At the DFT (LDA) level, an In dopant on a Ti site (site 2 of 2) in La2Ti2O7 (Cmc2_1, No. 36) (1-in-8 replacement) shows a net μ_spin per cell of 1 μ_B and a maximum local spin moment of 0.482 μ_B.
At the DFT-r2SCAN level, neutral Nb on the La site in Ba2LaNbO6 (C2/m, No. 12) (cell size N_atoms = 40) shows an average outward breathing displacement of the defect's nearest neighbours of -0.268 Å and a maximum displacement of a host atom from its unrelaxed position of 0.474 Å.